Task: estimate the r²SCAN result for Sr2Ni3IrSb4 (P-4m2).
Answer: states at Fermi level with spin-orbit coupling 0.65 per eV per atom

Q: What does r²SCAN give for Cr2Pt9Ge (#123)?
A: The states at Fermi level with spin-orbit coupling is 0.97 per eV per atom.

Q: What does r2SCAN+rVV10 give for U2HfS6 (#12)?
A: The states at Fermi level with spin-orbit coupling is 0.51 per eV per atom.

Task: estimate the r²SCAN result for Ag5SnSe5 (#12).
Answer: states at Fermi level with spin-orbit coupling 0.40 per eV per atom

Task: estimate the r2SCAN+rVV10 result for La2CuSnSe5 (Cmc21).
Answer: states at Fermi level with spin-orbit coupling 0.31 per eV per atom

Task: estimate the r²SCAN result for Ru3Sn2S2 (#166).
Answer: states at Fermi level with spin-orbit coupling 0.37 per eV per atom

Task: estimate the r²SCAN result for V6PtAl5 (Immm).
Answer: states at Fermi level with spin-orbit coupling 0.35 per eV per atom and cohesive energy with spin-orbit coupling 4.71 eV/atom

Task: estimate the r²SCAN result for La2Co2Sn (#65).
Answer: states at Fermi level with spin-orbit coupling 0.61 per eV per atom

Task: estimate the r²SCAN result for MgPt6Ge (#123).
Answer: states at Fermi level with spin-orbit coupling 0.66 per eV per atom

Task: estimate the r²SCAN result for Ir6Ga3Sn2B2 (#189).
Answer: states at Fermi level with spin-orbit coupling 0.26 per eV per atom

Q: What does r2SCAN+rVV10 give for BaRhPtBi2 (P21/m)?
A: The states at Fermi level with spin-orbit coupling is 0.57 per eV per atom.

Q: What does r²SCAN give for SrAuAl (#198)?
A: The states at Fermi level with spin-orbit coupling is 0.25 per eV per atom.